Calculated properties

B-for-Sn substitution in a freestanding 1T-phase SnS$_{2}$ monolayer
functional: DFT-HSE06
remark: one charge is never the lowest in HSE06 (negative U); such values missed their lab check
transition level above valence band (+1/0): 1.81 eV
transition level below conduction band (+1/0): 0.72 eV
transition level relative to the vacuum level (+1/0): -5.64 eV
transition level above valence band (0/-1): 1.67 eV
transition level below conduction band (0/-1): 0.85 eV
transition level relative to the vacuum level (0/-1): -5.77 eV

vacancy of B beside an adatom of H in free-standing monolayer h-BN
functional: DFT-HSE06
remark: an unsure charge correction; a charge is only barely stable; such values missed their lab check
transition level above valence band (-1/-2): 5.66 eV
transition level relative to the vacuum level (-1/-2): -0.91 eV